freestanding HfO<sub>2</sub> membrane with (101) faces and 6 cation layers, derived from the tetragonal P42/nmc polymorph, indexed on a 3.6 × 3.6 × 5.2 Å cell, bare, doped with 1 Ta for Hf and 1 N for O per 45 Å² cell, dopants in the middle layers by r2SCAN+rVV10 (remark: not checked against measurements; the doped film is only metastable) => layer-resolved mean bond-vector change on doping, cation layer 1 from either surface, face-averaged 0.03 Å, layer-resolved mean bond-vector change on doping, cation layer 2 from either surface, face-averaged 0.06 Å, layer-resolved mean bond-vector change on doping, cation layer 3 from either surface, face-averaged 0.11 Å
EtSH adsorbed on bare α-Al2O3(1-102), coverage 0.82 per nm², reacted: split into C2H5S (on Al) and H (on O), 1 S-H bond opened by HSE06-D3//r2SCAN+rVV10 (remark: not checked against measurements; other products may be lower) => reactive adsorption energy from the gas (negative if exothermic) -1.69 eV
Si dangling bond (backed by three O) with added F near the interface of SiO2 on Si(001) under 1.5% biaxial tension, within non-crystalline SiO<sub>2</sub>, 3.6 Å from interface no. 2 by hybrid DFT (HSE06) (remark: one site in one model) => net magnetic moment (spin only) in charge state 0 0.00 μ_B, d<sub>min</sub> of the F atom (bond to Si, q = 0) 1.576 Å, IAO-based partial atomic charge on F at total charge 0 -0.55 e
fluorinated wurtzite ZnO(10-10), with 11.9 F per nm², surface O atom (bonded to 3 Zn; 2.7 Å below the adsorbate-free surface's top heavy atom) beside intact adsorbed acetylacetone (enol), coverage 0.75 per nm² by PBEsol ΔSCF on r2SCAN+rVV10 geometries (remark: its lab check passed, but had no case like this; the surface is metastable, as it has a lower form; at best metastable, as a reacted form is lower; a bond of the surface opens) => O 1s core-level binding energy (CLBE, from the surface's pre-adsorption vacuum level, aligned to one measured peak) 536.61 eV, O 1s core-level shift with respect to the substrate line -0.59 eV